When GaSb (F-43m) (in biaxial tension in (110), equal strains in the plane, free along its normal) is calculated with r2SCAN (remark: on a coarse k-mesh that may miss the band edges), the band gap at the r2SCAN maximum stress is 0.00 eV.
When vacancy-mediated migration of Ni in titanium silicide (TiSi) (Pnma, orthorhombic) (on Ti's site, paired with a vacancy of Ti, axes b < c < a) is calculated with RPBE on r2SCAN geometries (remark: not checked against measurements), the solute–vacancy binding energy (positive = attractive) is 0.32 eV.
When Y,P co-doped antipolar orthorhombic Pbca Hf<sub>0.5</sub>Zr<sub>0.5</sub>O<sub>2</sub> with 3.12% Y and 3.12% P on the cation sites (stress-free, one quasi-random Hf15Zr15YPO64 cell) is calculated with HSE06 on r2SCAN+rVV10 geometries (remark: not checked against measurements), the energy of the highest filled state with respect to the polar Pca2_1 phase's, with the anions as the alignment reference is 0.01 eV and the CBM relative to the polar Pca21 phase's CBM, anion-aligned is -0.07 eV.
When grain boundary diffusion of Re in bcc W along the Σ3(112)[1-10] symmetric tilt boundary is calculated with RPBE (remark: the same calculation in r2SCAN missed its lab check), the ΔE for moving the solute from its most stable bulk W site to the segregation site (negative = downhill) is -0.25 eV.